First-principles data

Q: What does LDA (VWN) give for Ti (Im-3m)?
A: The total DOS at the Fermi energy is 2.039 states/eV per atom and the average electron speed at the Fermi level is 3.161 10⁵ m/s.

Q: What does DFT-r2SCAN give for GeS (Ibam) (remark: doubtful: it includes the strain energy of another functional's geometry)?
A: The ΔE relative to the B1 phase is -3.89 meV/atom.